DFT results

HSE06+D3 gives PbInI3 (space group R-3) a theoretical bandgap of 2.6 eV.